First-principles data

formula & symmetry & case & theory & remark & result \\
\hline
gas-phase reaction MoEt4 → MoHEt3 + C2H4 & - & - & transition-state theory on r2SCAN-D4//PBE0-D3(BJ) & not checked against measurements & log10 of the high-pressure rate constant in s⁻¹ (200 °C) -5.2; log10 of the high-pressure rate constant in s⁻¹ (300 °C) -2.2; log10 of the high-pressure rate constant in s⁻¹ (400 °C) 0.0 \\
gas-phase dissociation SiMe3(CF3)⁺ → SiMe2(CF3) + CH3⁺ & - & - & ωB97M-V//ωB97X-D3(BJ) & not checked against measurements & dissociation energy at 0 K 4.06 eV \\
the aqueous cleavage of the Zr-N bond of ZrF3-NHZr(OH)3 (a cluster model of the oxidised surface of a nitride of Zr) by OH⁻ & - & 3 further explicit waters, etchant at 1 mol/L, hydrolysis & PBE0-D3(BJ)/SMD//B3LYP-D4 & this method missed its lab check; the change with temperature is unreliable; the metal has fewer neighbors than in many solids, so may react far more easily than its film; the metal may hold too few waters; ωB97M-V's barriers on metals are below measured ones; forms with a further bridge, which can be much lower, were left out & log10 of the Eyring rate per bond in s⁻¹ (80 °C, 1 mol/L of etchant) 7.2 \\
gaseous BiCl2(OiPr) & - & - & PBE0-D3(BJ) & - & dipole moment 2.65 D; HOMO energy -8.14 eV; calculated HOMO-LUMO gap 6.30 eV; zero-point energy 262.2 kJ/mol; standard entropy at 298 K 435 J/(mol K); harmonic wavenumber of the strongest infrared band 983 cm-1 \\
amorphous InGaZnO4 of low density (5.53 g/cm³) & - & Zn atom (bonded to 4 O; 3.10 Å from the defect) at interstitial H (charge +1; as a hydroxyl; nearest metals In at 2.6 Å, In at 2.6 Å, Ga at 2.8 Å, Zn at 3.1 Å and In at 3.1 Å) & DFT-r2SCAN & such values missed their lab check; a learned potential made the glass; includes a lasting rearrangement of the glass & quadrupole coupling C_Q of ⁶⁷Zn 24.3 MHz; field-gradient asymmetry η 0.60 \\
C substituting for one Si atom at a depth of 4.5 Å in Si-terminated CoSi₂(111) & - & - & RPBE on rescaled rev-vdW-DF2 geometries & the same calculation in rev-vdW-DF2 missed its lab check on pure metals; the thin clean slab is slightly more stable with its upper planes slid; a whole plane shifted sideways, so it may depend on the slab's size; in this small cell a structure with slid planes lies lower & substitution energy (C taken from gaseous CH4 minus 2 H2, Si returned to solid Si) 4.29 eV \\
monoclinic ordered Hf₀.₅Zr₀.₅O₂ & #7 & V_Zr, polar orthorhombic, layer-by-layer Hf/Zr ordering on (001), defect charge -1, total spin 1/2, defect point group ≈ C1 & PBEsol on HSE06 geometries & the state is in doubt & net spin on all the Hf atoms 0.00 electrons; net spin on all the O atoms 0.99 electrons; net spin on all the Zr atoms 0.01 electrons \\
bare Rh(111) & - & W atom (in Cl5W; bonded to 5 Cl, and to 3 Rh of the surface) of reacted WCl6 (split into Cl5W (on Rh) and Cl (on Rh)), coverage 1.01 per nm² & PBEsol ΔSCF on r2SCAN+rVV10 geometries & not checked against measurements; other products may be lower; less sure for a transition metal in a compound & core-level W 4f7/2 binding-energy shift (relative to W bonded to 6 Cl in gaseous WCl6, after adding the adsorbate-free surface's work function) -5.01 eV \\